First-principles data

According to r2SCAN, Mn2Ga2Si [P-3m1] (-3% biaxial strain in the (0001) plane) has a magnetization M of 0.92 μ_B/atom. According to SevenNet-l3i5 (machine-learned potential), L12 TiPd₃ [Pm3̄m] (+2.4% (111) biaxial strain) (remark: without LO-TO splitting) has a highest optical phonon frequency at Γ of 213 cm-1. According to r2SCAN, Mn₃Cr₅Fe₃Si₅ [R3m] (remark: doubtful: the cells may be in different spin or electronic states, so their differences needn't come from the stated change) has an average DOS within approximately ±0.4 eV of the Fermi level of 0.571 states/eV per atom. At the r2SCAN0 level, ordered Cu₂ZrTe₂.₅S₀.₅ [Cm] shows a theoretical lowest direct bandgap of 1.629 eV. At the r2SCAN level, Ag2AuCu5 [Imma] shows an average DOS within approximately ±0.4 eV of the Fermi level of 0.258 states/eV per atom and a configurational energy (Cmmm ordering taken as zero) of -9.403 meV per atom. At the PET-OMat-S (machine-learned potential) level, ZrSi₅Ge₆ [C222] (remark: without LO-TO splitting) shows a highest optical phonon frequency at Γ of 371 cm-1. According to PBEsol, MoCoPt₂ [Pmm2] (↑↓↑↓ spin order) has an average nearest-neighbor distance ⟨dNN⟩ of 2.664 angstrom. According to PBEsol, La₃YAu₄Sn₄ [C2/m] has an average DOS within approximately ±0.4 eV of the Fermi level of 0.496 states/eV per atom. At the GW (G0W0@HSE06) level, CsScTe₂ [P6₃/mmc] (in the unit cell of RbScTe₂) shows a theoretical lowest direct bandgap of 2.854 eV. At the HSE06 level, ZrSn3S7Te [P3m1] (+1.6% uniaxial strain along [1-100], other dimensions held) shows a theoretical band gap of 0.00 eV. At the HSE06 level, Sn₂CdS₃ [I4/mmm] (remark: doubtful: it includes the strain energy of another functional's geometry) shows a formation energy from the elements of -0.43 eV per atom. According to AM05, MgNi₆As₄ [P6̄m2] has an average DOS within approximately ±0.4 eV of the Fermi level of 0.574 states/eV per atom. At the PBEsol level, V₃Ir₂ [P4/mmm] shows a formation energy from the elements of -0.38 eV per atom. At the PBEsol level, Y₂MnPt₉ [I4/mmm] (in the unit cell of Sc₂MnPt₉) shows an average DOS within approximately ±0.4 eV of the Fermi level of 0.726 states/eV per atom, a spin polarization near EF of 21.33 % and a maximum local spin moment of 3.746 Bohr magnetons. At the LDA level, AuSnSb [F4̄3m] shows a mean carrier speed at the Fermi energy of 7.099 10⁵ m/s. At the LDA level, Mn₅B₂ [C2/c] (remark: doubtful) shows a magnetization M of 0.29 μ_B/atom.